[r²SCAN] baddeleyite-type hafnium oxide, (La_{Hf}–Cu_{i}) defect complex, defect charge of -2 (remark: such values missed their lab check): initial-state O 1s binding-energy shift from the perfect crystal (one atom 4.6 Å from the defect's centre) = -0.62 eV
[r²SCAN] hafnium silicate (HfSiO4) (I4_1/amd), (Ti_{Hf}–V_{O}) defect complex, defect charge of 0 (remark: such values missed their lab check): initial-state O 1s binding-energy shift from the perfect crystal (one atom 3.4 Å from the defect's centre) = 0.05 eV, initial-state O 1s binding-energy shift from the perfect crystal (mean over 2 atoms 3.8 Å from the defect's centre) = 0.15 eV, initial-state O 1s binding-energy shift from the perfect crystal (one atom 4.8 Å from the defect's centre) = 0.15 eV
[r²SCAN] monoclinic gallium oxide, Re_{Ga} defect, Ga site (4 × O, 1.84–1.87 Å), q = +4 (remark: such values missed their lab check): initial-state O 1s binding-energy shift from the perfect crystal (one atom 1.7 Å from the defect's centre, the lower in value of 2 sorts there) = 3.58 eV, initial-state O 1s binding-energy shift from the perfect crystal (one atom 1.7 Å from the defect's centre, the higher in value of 2 sorts there) = 4.05 eV, initial-state O 1s binding-energy shift from the perfect crystal (mean over 2 atoms 1.8 Å from the defect's centre) = 3.18 eV, initial-state O 1s binding-energy shift from the perfect crystal (one atom 2.3 Å from the defect's centre) = 1.64 eV, initial-state O 1s binding-energy shift from the perfect crystal (one atom 2.4 Å from the defect's centre) = 2.16 eV, initial-state O 1s binding-energy shift from the perfect crystal (mean over 2 atoms 3.3 Å from the defect's centre) = 1.19 eV
[r²SCAN] alpha-quartz germanium dioxide (P3_121), (V_{O}–H_{i}) defect complex, defect charge of -1 (remark: such values missed their lab check): initial-state O 1s binding-energy shift from the perfect crystal (one atom 0.1 Å from the defect's centre) = -0.81 eV, initial-state Ge 2p binding-energy shift from the perfect crystal (mean over 2 atoms 2.0 Å from the defect's centre) = -0.62 eV, initial-state O 1s binding-energy shift from the perfect crystal (mean over 2 atoms 2.6 Å from the defect's centre) = -0.81 eV, initial-state O 1s binding-energy shift from the perfect crystal (mean over 2 atoms 2.7 Å from the defect's centre) = -0.89 eV, initial-state Ge 2p binding-energy shift from the perfect crystal (mean over 2 atoms 3.0 Å from the defect's centre) = -0.80 eV, initial-state O 1s binding-energy shift from the perfect crystal (mean over 2 atoms 3.3 Å from the defect's centre) = -0.39 eV
[r²SCAN] cubic yttrium oxide, (Ge_{Y}–V_{Y}) defect complex, charge state -2, on the Y site with 6 O neighbors at 2.28 Å and the Y site with 6 O neighbors at 2.25–2.33 Å (remark: such values missed their lab check): initial-state O 1s binding-energy shift from the perfect crystal (one atom 3.5 Å from the defect's centre) = 0.71 eV, initial-state O 1s binding-energy shift from the perfect crystal (one atom 3.8 Å from the defect's centre) = -1.20 eV, initial-state O 1s binding-energy shift from the perfect crystal (one atom 4.1 Å from the defect's centre) = -1.23 eV, initial-state O 1s binding-energy shift from the perfect crystal (one atom 4.2 Å from the defect's centre) = -1.21 eV
[r²SCAN] corundum (alumina), (Ca_{Al}–Cu_{i}) defect complex, defect charge of 0 (remark: such values missed their lab check): initial-state O 1s binding-energy shift from the perfect crystal (mean over 3 atoms 1.7 Å from the defect's centre) = -0.30 eV, initial-state O 1s binding-energy shift from the perfect crystal (mean over 3 atoms 2.3 Å from the defect's centre) = 0.34 eV, initial-state O 1s binding-energy shift from the perfect crystal (mean over 3 atoms 3.5 Å from the defect's centre) = -0.88 eV, initial-state O 1s binding-energy shift from the perfect crystal (mean over 3 atoms 4.1 Å from the defect's centre) = 0.45 eV, initial-state O 1s binding-energy shift from the perfect crystal (mean over 2 atoms 5.0 Å from the defect's centre) = -0.36 eV
[r²SCAN] monoclinic zirconia, (La_{Zr}–Ta_{Zr}) defect complex, defect charge of 0 (remark: such values missed their lab check): initial-state O 1s binding-energy shift from the perfect crystal (one atom 1.3 Å from the defect's centre) = 0.13 eV, initial-state O 1s binding-energy shift from the perfect crystal (one atom 1.4 Å from the defect's centre) = 0.21 eV, initial-state O 1s binding-energy shift from the perfect crystal (one atom 2.4 Å from the defect's centre) = 0.46 eV, initial-state O 1s binding-energy shift from the perfect crystal (one atom 2.6 Å from the defect's centre) = 0.07 eV, initial-state O 1s binding-energy shift from the perfect crystal (one atom 2.7 Å from the defect's centre) = -0.36 eV, initial-state O 1s binding-energy shift from the perfect crystal (one atom 2.9 Å from the defect's centre) = -0.10 eV